DFT results

Ru3NiPt2Al6 in Cmmm, (010) surface, 6.4 Å film / PBEsol / surface energy: 1.97 J/m2
CaMgAsI in Pmm2, #25, Ge substituting for As, on 1 of 8 sublattice sites / B3LYP / calculated widest gap near the Fermi level: 1.784 eV / calculated gap between filled and empty levels: 1.784 eV / net spin moment of the cell: 1 μB / largest spin moment on one atom: 0.298 μB
Al2PAs in Pm, #6, Te substituting for As (site 2 of 3), on 1 of 12 sublattice sites / r2SCAN+rVV10 / calculated widest gap near the Fermi level: 1.559 eV / calculated gap between filled and empty levels: 0.000 eV
NiSi2 in Fm-3m, (111) surface, 15.6 Å film / r2SCAN (remark: doubtful: it includes the strain energy of another functional's geometry) / surface energy: 1.13 J/m2